Simulation summary

formula, space group, functional, heat of formation [eV/atom]
Hf3ZrPt2, "P4mm, tetragonal", DFT (r2SCAN), -0.80
Cu2AgAu2Ga2, "C2/m, monoclinic", DFT (r2SCAN), -0.07